First-principles data

We ran r²SCAN+rVV10 on GaN(10-10):OH,H (one OH per top Ga, one H per top N) + 1.0 HF nm⁻² (0.99 nm² cell) (remark: a rebuilt layer, which a real surface needn't reach; from a provisional projection) and found that its ⟨ICOHP⟩ of intact Ga–N back bonds, before modification, surface Ga sites taking up 1 added F is -5.53 eV and its mean ICOHP of the intact Ga–N back bonds after modification, for surface Ga bonded to 1 added F is -5.91 eV.